Calculated properties

InSiTe3 (space group P-31m), W substitutional on In, on 1 of 6 sublattice sites by PBEsol+SOC -> total magnetic moment per cell 2.969 μB, largest local magnetic moment (spin contribution) 1.674 μB, largest absolute orbital contribution to an atom's magnetic moment 0.080 μB
In5PAs4 (space group I4/mmm), (110)-oriented surface, d_slab = 11.2 Å by DFT-PBEsol -> specific surface energy 0.37 J/m2
chalcopyrite-type zinc silicon diphosphide, Pb substitutional on Si, 10% Pb doping by DFT-HSE06 -> computed largest E_g near the Fermi energy 2.059 eV, computed E_gap (HOMO-LUMO) 2.059 eV; vs experiment: undoped ZnSiP2 (I-42d): band gap = 2.14 eV (124 K, pseudodirect or indirect, weak, E perpendicular to c, possibly defect-related, absorption)
MnFe2Ni (space group P-6m2), (11-20)-oriented surface, d_slab = 6.1 Å by DFT-PBEsol (remark: doubtful) -> average distance from each atom to its closest neighbor 2.364 angstrom, film thickness t from the outermost nuclear positions 4.904 angstrom, shortest nearest-neighbor distance 2.333 angstrom
zinc-blende SiGe (space group F-43m), Na substituting for Si, 1 in 27 by TASK (remark: doubtful: the moment doesn't fit the electron count, so bands are partly filled on this k-mesh) -> computed largest E_g near the Fermi energy 0.203 eV, computed E_gap (HOMO-LUMO) 0.000 eV; vs experiment: Si0.5Ge0.5 (alloy, amorphous): optical gap = 1.45 eV (film, hydrogenated a-Si,Ge:H, about 50 at.% Ge, glow discharge, Tauc plot)
Ba2Ag6As5 (space group I4/mmm), (101)-oriented surface, d_slab = 13.4 Å by DFT-PBEsol -> specific surface energy 0.71 J/m2
Au3Sn4 (space group C2/m) by SevenNet-l3i5 (machine-learned potential) -> mean atomic volume 24.8 Å^3/atom
OsClBr3 (space group Cc), neutral Cl-on-Br antisite (site 2 of 3), 30-atom simulation cell, with respect to the elemental phases by r2SCAN+rVV10 -> formation energy -0.23 eV
RbCl2F (space group P4/mmm), (110)-oriented surface, d_slab = 8.4 Å by DFT-HSE06 -> ionization energy 7.28 eV
Sc2NiCu6 (space group C2/m) by MACE-MPA-0 (machine-learned potential) -> isotropic shear modulus μ (Hill approximation) 33.87 GPa, isotropic Young's modulus in the Voigt–Reuss–Hill (VRH) scheme 91.68 GPa, isotropic Poisson ratio (VRH) 0.353, polycrystalline P-wave velocity 4.608 km s⁻¹, v_t (polycrystal) 2.194 km s⁻¹, Debye temperature (elastic) 305.6 K
HfZrRuCo (space group F-43m), (110)-oriented surface, d_slab = 6.7 Å by EV93 -> electron work function 3.71 eV
FrPbSb (space group C2/m), Bi substitutional on Sb, on 1 of 12 sublattice sites by BEEF-vdW -> DOS near E_F (about ±0.4 eV) 0.226 states/eV per atom
Ti2AlO (space group P63/mmc), neutral Ti vacancy, 32-atom cell by rSCAN -> DOS near E_F (about ±0.4 eV) 0.576 states/eV per atom
rhombohedral BFO (space group R3c), Mn substitutional on Bi, on 1 of 6 sublattice sites by DFT-PBEsol -> total magnetic moment per cell 4 μB, largest local magnetic moment (spin contribution) 3.532 μB
Ba4As2Se (space group Fd-3m) by SCAN0 -> computed band gap 2.37 eV
Lu2Au2In (space group P4/mbm), (100)-oriented surface, d_slab = 3.9 Å by DFT-PBEsol -> electron work function 3.73 eV